Task: estimate the PBE0-D3(BJ)//ωB97X-D3(BJ) result for gaseous As(NEtMe)2(OH) (name: bis(ethylmethylamino)(hydroxy)arsine) (remark: not checked against measurements; the ion is at best metastable).
Answer: electron affinity (adiabatic) -0.59 eV and VDE of the anion 1.15 eV

Q: What does CCSD(T)//ωB97X-D3(BJ) give for gaseous SbMe2(OiPr) (name: isopropoxodimethylantimony) (remark: not checked against measurements; the ion is at best metastable)?
A: The electron affinity (adiabatic) is -0.18 eV and the VDE of the anion is 0.44 eV.

Task: estimate the PBE0-D3(BJ)//ωB97X-D3(BJ) result for gaseous WCp(CO)2 (name: dicarbonyl(cyclopentadienyl)tungsten) (remark: a ground state's spin is unsure).
Answer: electron affinity (adiabatic) 1.65 eV

Q: What does PBE0-D3(BJ)//ωB97X-D3(BJ) give for gaseous MoCp(CO)2 (name: dicarbonyl(cyclopentadienyl)molybdenum)?
A: The electron affinity (adiabatic) is 1.58 eV.